Within rev-vdW-DF2, SiH3* → SiH2* + H* on Ir(111) (remark: this method missed its lab check; no saddle was found on the path) is found to have a ΔE_max of the proposed path vs. adsorbed reactant of 0.00 eV.